ordered Hf0.5Zr0.5O2 (Pc), -0.5% biaxial strain in the (010) plane by DFT-r2SCAN -> unit-cell edge length a 5.108 Å, lattice parameter b 5.225 Å, unit-cell parameter c 5.286 Å, density 7.963 g/cm^3, mean nearest-neighbor separation 2.081 Å, shortest center-to-vertex distance in the Zr coordination polyhedron 2.054 Å
SnZnO2 (P3m1) by DFT-PBEsol -> cell volume per atom 15 Å³ per atom
ordered Zr0.2Ti0.8N (I4/m) by SCAN -> DOS near EF (about ±0.2 eV) 0.413 states/eV per atom
glaserite-type Cr2K3NaO8, -2% biaxial strain in the (10-10) plane by CHGNet 0.3.0 (machine-learned potential) -> E_strained − E_unstrained 1.692 meV per atom, average in-plane normal stress (+ tensile, − compressive) -0.844 GPa